DFT results

| compound | symmetry | system | theory | remark | result |
|---|---|---|---|---|---|
| Co₅NiPd₄ | P3m1 | +1% uniaxial strain along [1-100] | PBEsol | - | lattice constant a 2.631 Å; lattice constant c 20.73 Å; density 10.48 g/cm³; mean distance to the nearest neighbour 2.502 Å; shortest distance from Ni to its first shell of neighbours 2.427 Å; longest distance from Ni to its first shell of neighbours 2.631 Å |
| MnFe2Al | F-43m | - | r²SCAN | not the ground state | lattice constant a 5.857 Å; density 6.400 g/cm³; mean distance to the nearest neighbour 2.536 Å |